Simulation summary

crystal; system; theory; remark; result
orthorhombic-phase (100) Hf0.5Zr0.5O2 on top of a-SiO2; "Zr atom (bonded to 7 O at 1.97 to 2.67 Å; 2.6 Å from the defect's centre; 1.2 Å into the orthorhombic Hf0.5Zr0.5O2 from the interface) at interstitial H (charge +1; 0.4 Å into the orthorhombic Hf0.5Zr0.5O2 from the interface) in a stack"; r2SCAN ΔSCF on HSE06 geometries; "atoms' shifts narrowly missed their lab check; one small model of the interface; the alloy is an ordered stand-in"; core-level Zr 3d binding-energy shift (relative to the mean line inside the orthorhombic Hf0.5Zr0.5O2 without the defect) 0.60 eV
baddeleyite (ZrO2); Se-for-O substitution, charge 0, on the O site with 3 Zr at 2.05 to 2.16 Å, atom: Zr with 7 O at 2.05 to 2.32 Å and 1 Se at 3.39 Å, 3.4 Å from the defect; r2SCAN ΔSCF; such values missed their lab check, which had only other elements; "Zr 3d core-level shift relative to the perfect crystal 0.14 eV; initial-state term of ΔE_B(Zr 3d) (defective minus perfect crystal) 0.19 eV; screening contribution to the Zr 3d binding-energy shift with respect to the pristine crystal -0.05 eV"